First-principles data

| compound | case | method | remark | reaction energy of ligand uptake [eV] |
|---|---|---|---|---|
| β-ZrF4(100) with one added ZrF4 unit | reaction Zr(NH2)3* + F* + NH3(g) → Zr(NH2)4* + HF(g) at the added Zr atom (originally bonded to 6 F), 1.54 nm² cell | ωB97M-V//r2SCAN+rVV10 | not checked against measurements; a state may be metastable | 0.94 |
| F-terminated m-ZrO<sub>2</sub>(-111) (18.0 F nm⁻²) | reaction Zr(C2H5)3* + F* + C2H6(g) → Zr(C2H5)4* + HF(g) at a top Zr atom (originally bonded to 6 F; already out on the surface, 6.4 Å from its lattice site), rebuilt surface geometry, in-plane cell area 1.33 nm² | r2SCAN+rVV10 | not checked against measurements; includes a rearrangement of the surface; the surface has many rebuilt forms, and lower ones may exist; the surface is metastable, as it has a lower form | 3.23 |
| α-phase AlF<sub>3</sub>(11-20) | reaction Al(C2H5)2* + F* + Zn(C2H5)2(g) → Al(C2H5)3* + ZnF(C2H5)(g) at a top Al atom (originally bonded to 5 F), cell area 1.39 nm² | rev-vdW-DF2//r2SCAN+rVV10 | not checked against measurements; a state may be metastable | 1.31 |
| β-ZrF4(100) with one added ZrF4 unit | reaction Zr(OCH3)2* + F* + CH3OH(g) → Zr(OCH3)3* + HF(g) at the added Zr atom (originally bonded to 6 F), 1.54 nm² cell | HSE06-D3(BJ)//r2SCAN+rVV10 | not checked against measurements | 0.01 |
| GaF<sub>3</sub>(01-12) surface with one added formula unit of GaF<sub>3</sub> | reaction Ga(NMe2)* + F* + HNMe2(g) → Ga(NMe2)2* + HF(g) at the added Ga atom (originally bonded to 6 F), cell area 2.01 nm² | r2SCAN+rVV10 | not checked against measurements; a state may be metastable | -0.27 |